crystal; symmetry; case; theory; work function Φ [eV]
monoclinic NbZrHf2S8; Pm; sheet, 2L; rev-vdW-DF2; 5.65
Ta7Cr6; -; (10-11) film, about 8 Å thick; WC; 3.75